Computed values

Calculations on ordered Y2S1.5Te1.5 in R3m, No. 160 (on the lattice of Bi4S3Te3) with PBE+D3(BJ) yield an average nearest-neighbor distance of 2.883 angstrom and an avg. NN distance at the Y site (6 neighbors) of 2.911 angstrom.